r2SCAN run on La2Ni4PdP3 [P-4m2, #115] finished: color coordinate L* = 73, a* = 2, b* = 1, chroma C* = 2
r2SCAN run on CaLa2PdPt2Sn3 [Amm2, #38] finished: color coordinate L* = 76, a* = 2, b* = 4, chroma C* = 4
r2SCAN run on Mg3ZnSn2 [Ibam, #72] finished: color coordinate L* = 86, a* = -4, b* = -3, chroma C* = 5
r2SCAN run on BaMnGa2Ge [P4/mmm, #123] finished: color coordinate L* = 76, a* = 3, b* = 0.00, chroma C* = 3
r2SCAN run on Zr2MnPt [P4/mmm] finished: color coordinate L* = 79, a* = 5, b* = 11, chroma C* = 11
r2SCAN run on YMgCo2Ge2 [P-3m1, #164] finished: color coordinate L* = 72, a* = 1, b* = 8, chroma C* = 8
r2SCAN run on Sc4AuGa3 [P4/mmm, #123] finished: color coordinate L* = 80, a* = -1, b* = 4, chroma C* = 4
r2SCAN run on Ca2Pt3Al [R-3m, #166] finished: color coordinate L* = 84, a* = -1, b* = 12, chroma C* = 12
r2SCAN run on LaHfNi2 [P4/mmm, #123] finished: color coordinate L* = 76, a* = 2, b* = 2, chroma C* = 3
r2SCAN run on HfZrC [C2/m, #12] finished: color coordinate L* = 72, a* = 1, b* = 10, chroma C* = 10
r2SCAN run on Mg2AgGe [P4/mmm, #123] finished: color coordinate L* = 92, a* = 2, b* = 6, chroma C* = 7
r2SCAN run on UIr2Ge2 [P4/nmm, #129] finished: color coordinate L* = 75, a* = 3, b* = 4, chroma C* = 5